Q: What does r2SCAN+rVV10 give for acetylacetone (enol) adsorbed on bare tetragonal W2N(001), of the β-Mo2N type (coverage 0.68 × 10¹⁴ cm⁻², molecular state) (remark: the surface is metastable, as it has a lower form)?
A: The deformation energy of the surface is 0.64 eV, the deformation energy of the adsorbate is 3.53 eV, the interaction energy of the deformed adsorbate and surface is -8.08 eV and the nonlocal dispersion term of the adsorption energy is -0.73 eV.

Q: What does r2SCAN give for the recoil ejection of HfCl from the surface of initially bare amorphous HfO2, then modified (added HCl: 0.8 per nm²) (kick along the outward normal to the group HfCl as a whole, which has 5 Hf-O bonds to the surface and whose Hf lies 2.21 Å below the highest atom, 1.19 nm² cell at 0 K) (remark: a learned potential made the glass)?
A: The mean length of its Hf-O bonds to the surface (before the kick) is 2.13 Å, the Hf-Cl bond length within the group (before the kick) is 2.38 Å, the total Bader charge of the group (before the kick) is 1.92 e, the Bader charge of the kicked Hf (before the kick) is 2.59 e and the mean Bader charge of the O bonded to it (before the kick) is -1.31 e.

Q: What does optB88-vdW//rev-vdW-DF2 give for the reaction Ni(CH2CHCH)(Cp)* → Ni(Cp)* + CH2CHCH* on Al-terminated Ni2Al3(10-11) (remark: this method puts whole depositions too far uphill)?
A: The reaction energy (each species adsorbed separately) is -0.98 eV.

Task: estimate the r2SCAN result for an O atom (bonded to 3 Ga; 3.82 Å from the defect) at an O vacancy holding one H (charge +1; as H on metal; the missing O was bonded to 2 Ga and 1 Zn; nearest metals Ga at 1.7 Å, Ga at 2.2 Å, Zn at 2.7 Å, Ga at 2.9 Å and Ga at 3.5 Å) in amorphous phase of In-Ga-Zn-O with 1:4:1 cation stoichiometry (remark: not checked against measurements; a learned potential made the glass; without the cell's charged background, about 0.2 eV higher per unit of positive charge; with the core hole its sign may differ).
Answer: initial-state O 1s binding-energy shift (relative to its element's mean in the defect-free film) 0.58 eV and initial-state O 1s binding-energy shift (relative to the same atom without the defect) -0.03 eV

Q: What does r2SCAN give for interstitial H in amorphous In-Hf-Zn oxide (In:Hf:Zn = 3:1:2) (remark: a learned potential made the glass; not checked against measurements; in r2SCAN it would probably ionise first at some sites)?
A: The standard deviation over sites of the lowest single-hop barrier (charge -1, H moves among the metals) is 0.30 eV and the standard deviation over sites of the lowest single-hop barrier (charge -1, from H on metal to a hydroxyl) is 0.46 eV.

Q: What does DD-r2SCAN give for a Pb dopant on a Mg site (Pb(Mg)) in MgO (total magnetic moment 1 μB for q = +1 and 0 μB for q = 0)?
A: The mass-weighted displacement ΔQ between the charge states (+1/0) is 1.08 amu^½ Å and the largest displacement of an atom between the charge states (+1/0) is 0.09 Å.

Q: What does PBEsol on r2SCAN geometries give for vacancy-mediated migration of Mo in IrO2 (space group No. 136) (substitutional on the Ir site, paired with an Ir vacancy, chemical potentials limited by the elemental phases or spontaneous vacancy formation, competing compounds neglected) (remark: the same calculation in r2SCAN missed its lab check; a lower path may be missing; diffusion in real samples may be far faster)?
A: The activation energy of diffusion with equilibrium vacancies (Ir-rich) is 6.79 eV and the activation energy of diffusion with equilibrium vacancies (O-rich) is 4.14 eV.

Task: estimate the rev-vdW-DF2 result for CH2CH2I on PF3/Rh(111) at a precoverage of 3.0 PF3/nm² (1.01 nm² of surface per periodic cell) (remark: an adsorbed state may be short-lived).
Answer: net Bader charge on the adsorbate 0.24 e, work function change on adsorption -0.45 eV and highest harmonic wavenumber of the adsorbate 3057 cm-1

Task: estimate the PBEsol result for Pd impurity at a Σ19 [1-10](331) symmetric tilt GB in fcc Cu (solute concentration at the boundary of 1 atom/1.11 nm²) (remark: only its sign in r2SCAN was checked against measurements).
Answer: Rice-Wang change in the work of separation per solute atom (negative if embrittling) (solute at its most stable site on either fracture surface) 0.14 eV

Task: estimate the HSE06 on r2SCAN geometries result for a Ga atom (bonded to 5 O; 3.63 Å from the defect) at interstitial H (charge -1; as a hydroxyl; nearest metals In at 2.5 Å, Ga at 2.6 Å, Ga at 2.6 Å, In at 3.0 Å and Ga at 3.2 Å) in amorphous In-Ga-O with In:Ga = 1:5 (remark: such values missed their lab check; a learned potential made the glass; metals trap two of the electrons, and in HSE06 such forms are almost never as stable as charge +1).
Answer: quadrupole coupling C_Q of ⁷¹Ga 25.7 MHz

Task: estimate the r2SCAN result for Zn2SnO4 (P4122) doped with 1.5×10^21 cm^-3 F on O sites (3.12% substitution) (periodic dopant array (neutral), site among 3 Zn and 1 Sn, lattice not relaxed for doping (undoped r2SCAN), site symmetry 1, without SOC) (remark: not checked against measurements; another form is close in energy, and other methods may prefer it).
Answer: shift on doping of the lowest level into which the valence band edge splits -0.217 eV, spectral weight of the lowest level into which the valence band edge splits 8 %, shift on doping of the second-lowest level into which the valence band edge splits -0.033 eV, spectral weight of the second-lowest level into which the valence band edge splits 41 %, shift on doping of the third-lowest level into which the valence band edge splits 0.022 eV and spectral weight of the third-lowest level into which the valence band edge splits 36 %

Task: estimate the HSE06 + one-dimensional multiphonon theory result for Rh on Ge's site in rutile GeO2 (space group P42/mnm) (net spin 2 μB at charge +1 and 1 μB at charge 0) (remark: other routes probably dominate; such values missed their lab check badly, and real capture can be far faster).
Answer: direct multiphonon capture cross-section at 300 K (hole capture at charge 0) 5.4e-20 cm², direct multiphonon capture cross-section at 150 K (hole capture at charge 0) 8e-20 cm², direct multiphonon capture cross-section at 450 K (hole capture at charge 0) 4.1e-20 cm², direct multiphonon capture coefficient at 300 K (hole capture at charge 0) 5.6e-13 cm³/s and activation energy of the capture cross-section near 300 K (hole capture at charge 0) -0.02 eV